Computed values

Sn4CdTe5 (I4/m) by hybrid DFT (HSE06) -> Debye characteristic temperature from elastic data 202.6 K